* loss of one Br atom from adsorbed MoOBr2 to the Mo(110) surface, leaving MoOBr* and Br*: r2SCAN+rVV10//rev-vdW-DF2 (remark: this method puts whole depositions too far uphill) ΔrE for separately adsorbed species -0.72 eV
* Ru(10-15): cyclo[CCH(O)CHCHCH]* → cyclo[CCCH(O)CHCH]* + H*: RPBE//rev-vdW-DF2 (remark: not checked against measurements) ΔrE for separately adsorbed species -0.20 eV
* beta-Si3N4 (0001) with 6.0 OH and 6.0 NH groups per nm², reaction O-H* + MoO2(acac)2 → O-MoO(OH)(acac)2* (MoO2(acac)2 = bis(acetylacetonato)dioxomolybdenum), supercell area of 1.50 nm²: r2SCAN+rVV10 (remark: not checked against measurements; the slab has a lower form) reaction energy with the products still adsorbed, referenced to the separated reactants -0.74 eV
* amorphous SiO2 surface bearing 4.1 OH groups per nm², reaction O-H* + (O)2HfCl2* → (O)3HfCl* + HCl (later ligand exchange; following O-H* + HfCl4 → O-HfCl3* + HCl and then O-H* + O-HfCl3* → (O)2HfCl2* + HCl; the grafted Hf is bonded to two O and one OH of the surface), surface supercell of 1.45 nm²: rev-vdW-DF2//r2SCAN+rVV10 (remark: not checked against measurements; one patch of a glass that a learned potential made) ΔE_rxn (separated products) 1.17 eV, reaction energy to the adsorbed products, before desorption 0.59 eV, energy required to desorb the gaseous product 0.58 eV
* IrH(CO)2* → IrH(CO)* + CO* on Ir(111): r2SCAN+rVV10//rev-vdW-DF2 (remark: this method puts whole depositions too far uphill) ΔrE for separately adsorbed species -0.22 eV
* clean W(110) surface, reaction PhPO3H2 → C6H6O3P* + H* (by C-H scission; PhPO3H2 = phenylphosphonic acid), supercell area of 1.13 nm²: RPBE//r2SCAN+rVV10 (remark: not checked against measurements) reaction energy with the products still adsorbed, referenced to the separated reactants -1.66 eV
* CH2CHCH(ads) → CHCHCH(ads) + H(ads) on RhAl(110) with mixed Al/Rh termination: r2SCAN+rVV10//rev-vdW-DF2 (remark: not checked against measurements) ΔrE for separately adsorbed species 0.00 eV
* CH3CH2CH3(ads) → CH3CH2CH2(ads) + H(ads) on IrAl(110) with mixed Al/Ir termination: RPBE//rev-vdW-DF2 (remark: not checked against measurements) ΔrE for separately adsorbed species 0.25 eV
* dissociation step *CH3C(C)CH → *CH3CC + *CH on the (110) facet of CoAl terminated by both Al and Co: RPBE//rev-vdW-DF2 (remark: not checked against measurements) ΔrE for separately adsorbed species -0.56 eV
* loss of one H atom from adsorbed CH3NC to the Cu(111) surface, leaving CH2NC* and H*: optB88-vdW//rev-vdW-DF2 (remark: not checked against measurements) ΔrE for separately adsorbed species 0.85 eV
* cleavage of hydrogen from surface-bound CH2NCH2, with CH2NCH and H both staying adsorbed, on tetragonal WSi2(112) terminated by silicon: RPBE//rev-vdW-DF2 (remark: not checked against measurements) ΔrE for separately adsorbed species 0.29 eV
* (2×1)-reconstructed Si(100) surface with each dimer atom capped by a single H, etch step (*O)(*Si)(*SiH)SiH + H2O2(g) → (*Si)(*SiH)SiH(OH) + *OOH (H2O2 breaking the Si-O back bond; O inserted in one of its back bonds), in-plane cell area of 1.18 nm²: HSE06-D3(BJ)//r2SCAN+rVV10 (remark: not checked against measurements) reaction energy from separated reactants to product 0.44 eV